Calculated properties

At the r2SCAN+rVV10 level, the etch step (*N)2GeF2 + H2O(g) → (*N)GeF2(OH) + *NH (H2O breaking the Ge-N back bond; once the site has reacted with 1 HF; Ge in place of the reacting Si atom; the site also has a dative bond to *NH2) on β-Si3N4(0001) with 6.0 NH2 and 6.0 NH per nm² (1.50 nm² cell) shows a change in the cell's outward dipole (with the products adsorbed, from the surface before the step) of -0.27 e Å.
At the r2SCAN+rVV10 level, the etch step (*Si)GeH2F + H(g) → *Si• + GeH3F(g) (H• breaking the last Ge-Si back bond, from the Ge side) on (111) surface of silicon with every outermost atom terminated by a single hydrogen atom (1.15 nm² cell) shows a change in the cell's outward dipole (after the step, with any gaseous product gone, from the surface before the step) of 0.12 e Å.